Computed values

Y(Si) in 4H-SiC (Si(k) site, total magnetization 0 μ_B (q = +1) and 1 μ_B (q = 0)) was studied in DFT (r2SCAN) (remark: the spin is unsure; may be a broken-symmetry spin state; one charge would lose its carrier to a band; such barriers missed their lab check, and real ones can be far lower), where its classical barrier for hole capture at charge state 0 (configuration-coordinate diagram) equals 0.10 eV and its Marcus activation energy for hole capture by the defect in charge state 0 equals 0.08 eV.

Within DFT (r2SCAN), B(Si)–Te(Si) in Si (net magnetization 0 μB (q = +1), 1 μB (q = 0)) (remark: depends on the cell's size; such barriers missed their lab check, and real ones can be far lower) is found to have a classical electron capture barrier at charge +1 from the configuration coordinate diagram of 0.08 eV and an Eb (Marcus), electron capture, q = +1 of 0.05 eV.

Pt(Zr) in m-ZrO₂ (net magnetization 0 μB (q = 0), 1 μB (q = -1)) was studied in HISS (remark: one charge is never the lowest (negative U); from an extrapolated curve; such barriers missed their lab check, and real ones can be far lower), where its classical electron capture barrier at charge 0 from the configuration coordinate diagram equals 0.10 eV.

Within hybrid DFT (HSE06), In(Ge)–V(Ge) in Ge (net magnetization 0 μB (q = -1), 1 μB (q = -2)) (remark: it has rearranged away from the named sites; the spin is unsure; depends on the cell's size; such barriers missed their lab check, and real ones can be far lower) is found to have a classical electron capture barrier at charge -1 from the configuration coordinate diagram of 1.45 eV, an Eb (Marcus), electron capture, q = -1 of 2.05 eV and a Marcus activation energy for hole capture by the defect in charge state -2 of 2.05 eV.

Within DFT (r2SCAN), Ca(Ga)–V(O) in beta-Ga₂O₃ (with the O site 3-coordinated by Ga (⟨d⟩ = 1.91 Å) and the Ga site 6-coordinated by O (⟨d⟩ = 2.00 Å), net spin moment 1 μ_B at q = 0, 0 μ_B at q = -1, q = -1 metastable) (remark: one charge is never the lowest (negative U); the host also self-traps holes; such barriers missed their lab check, and real ones can be far lower) is found to have a classical barrier for hole capture at charge state -1 (configuration-coordinate diagram) of 0.23 eV and a Marcus activation energy for hole capture by the defect in charge state -1 of 0.27 eV.

Cr(Cd) in CdTe (net magnetization 4 μB (q = 0), 5 μB (q = -1)) was studied in hybrid DFT (HSE06) (remark: the carrier changes its orbital on the way; from an extrapolated curve; such barriers missed their lab check, and real ones can be far lower), where its classical barrier for hole capture at charge state -1 (configuration-coordinate diagram) equals 2.16 eV.

Ga(As) in GaAs (net magnetization 3 μB (q = +1), 2 μB (q = 0)) was studied in DFT (r2SCAN) (remark: the spin is unsure; one charge would lose its carrier to a band; from an extrapolated curve; such barriers missed their lab check, and real ones can be far lower), where its classical electron capture barrier at charge +1 from the configuration coordinate diagram equals 0.55 eV, its Eb (Marcus), electron capture, q = +1 equals 0.86 eV and its Marcus activation energy for hole capture by the defect in charge state 0 equals 0.10 eV.

Within HISS, Cu on B's site in cubic BN (net spin 3 μB at charge +1 and 2 μB at charge 0) (remark: such barriers missed their lab check, and real ones can be far lower) is found to have a classical barrier for hole capture at charge state 0 (configuration-coordinate diagram) of 0.18 eV and a Marcus activation energy for hole capture by the defect in charge state 0 of 0.16 eV.

Mg(In)–V(O) in bixbyite In₂O₃ (In site, CN = 6 (O), d_avg = 2.19 Å, M = 1 μB (q = +2), 0 μB (q = +1), metastable at q = +1) was studied in hybrid DFT (HSE06) (remark: such barriers missed their lab check, and real ones can be far lower), where its classical electron capture barrier at charge +2 from the configuration coordinate diagram equals 0.14 eV.

Within HISS, Nᵢ in HfZrO₄ (space group No. 7) (spin magnetic moments of 1 and 0 μB in charge states +4 and +3, respectively, metastable in charge state +4) (remark: one charge is never the lowest (negative U); the host also self-traps holes; such barriers missed their lab check, and real ones can be far lower) is found to have a classical barrier for hole capture at charge state +3 (configuration-coordinate diagram) of 0.09 eV.

Within HISS, Mg on Si's site next to Ti on Si's site in β-Si3N4 (space group P63/m) (net spin 1 μB at charge -1 and 0 μB at charge -2) (remark: from an extrapolated curve; such barriers missed their lab check, and real ones can be far lower) is found to have a classical barrier for hole capture at charge state -2 (configuration-coordinate diagram) of 0.23 eV.

Within HISS, C on O's site next to interstitial Li in α-quartz SiO2 (space group P3221) (net spin 2 μB at charge +1 and 1 μB at charge 0, in a metastable form at charge 0) (remark: the pair isn't bound at some charges; from an extrapolated curve; such barriers missed their lab check, and real ones can be far lower) is found to have a classical electron capture barrier at charge +1 from the configuration coordinate diagram of 2.07 eV.